DFT results

At the SCAN level, a two-dimensional crystal of InGaSSe (remark: doubtful) shows an electron affinity of 3.90 eV.
According to r²SCAN+SOC, a two-dimensional crystal of WMoTe₄ has an electron affinity of 3.62 eV.
At the DFT (PBEsol) level, a two-dimensional crystal of lead chloride shows an electron affinity of 4.27 eV.
According to SCAN, a two-dimensional crystal of WSSe (under an in-plane biaxial strain of +2%) (remark: doubtful) has an electron affinity of 4.52 eV.
According to DFT (PBE), a two-dimensional crystal of In₂PBr has an electron affinity of 5.34 eV.
At the DFT (PBEsol) level, a sheet of GeBi2Te4 (remark: doubtful) shows an electron affinity of 4.32 eV.
At the HSE06 hybrid DFT level, a two-dimensional crystal of WMoO₆ (under an in-plane biaxial strain of -1%) (remark: doubtful) shows an electron affinity of 7.43 eV.
According to DFT (PBE), a two-dimensional crystal of W₂S₃Se (+1% uniaxial strain along the shortest lattice vector) (remark: doubtful) has an electron affinity of 3.66 eV.
According to HSE06@PBE, a sheet of BiSbSeTe2 (+3.2% uniaxial strain in its plane, at right angles to a shortest lattice vector, other dimensions held) (remark: doubtful) has an electron affinity of 4.69 eV.
At the r2SCAN meta-GGA level, a sheet of GaTe (+3% uniaxial strain in its plane, at right angles to a shortest lattice vector) shows an electron affinity of 3.85 eV.
At the HSE06@PBE level, a two-dimensional crystal of Ga₃Se₂S (under an in-plane biaxial strain of +3%) shows an electron affinity of 4.24 eV.
According to DFT-LDA, a two-dimensional crystal of Sb₂SeTe₂ (under an in-plane biaxial strain of +1.6%) (remark: doubtful) has an electron affinity of 4.55 eV.
At the DFT-LDA level, a two-dimensional crystal of molybdenum ditelluride shows an electron affinity of 3.91 eV.
At the DFT (PBE) level, a two-dimensional crystal of Sc₂SeTe₂ (in-plane uniaxial ε = +2%, ⊥ shortest lattice translation) shows an electron affinity of 4.63 eV.
At the DFT (PBEsol) level, a two-dimensional crystal of copper(II) fluoride shows an electron affinity of 6.83 eV.
At the DFT-LDA level, a two-dimensional crystal of bismuth chloride (in-plane uniaxial ε = -1.6%, ⊥ shortest lattice translation) shows an electron affinity of 4.51 eV.
At the HSE06@PBE level, a two-dimensional crystal of BiAsSTe₂ (remark: doubtful) shows an electron affinity of 4.04 eV.
At the r2SCAN meta-GGA level, a sheet of As2Se3 (-1.2% uniaxial strain in its plane, at right angles to a shortest lattice vector) shows an electron affinity of 4.50 eV.
At the HSE06 hybrid DFT level, a two-dimensional crystal of AsSbSe₂Te (remark: doubtful) shows an electron affinity of 4.74 eV.
At the DFT (PBEsol) level, a sheet of SiP shows an electron affinity of 4.01 eV.
According to DFT (PBE), a two-dimensional crystal of LiBiBr₄ (under an in-plane biaxial strain of +1%) has an electron affinity of 4.62 eV.
At the HSE06@PBE level, a two-dimensional crystal of In₄TeSeS₂ (remark: doubtful) shows an electron affinity of 4.22 eV.
At the HSE06@PBE level, a two-dimensional crystal of SnSb₂Te₄ (under an in-plane biaxial strain of +1.5%) shows an electron affinity of 4.27 eV.
According to DFT-LDA, a two-dimensional crystal of WMoS₄ (under an in-plane biaxial strain of +2.25%) has an electron affinity of 4.53 eV.